Calculated properties

crystal	symmetry	case	method	specific surface energy [J m⁻²]
ReAl12	Im-3	(211) surface, ending in half a plane of Al over Al	r2SCAN	1.29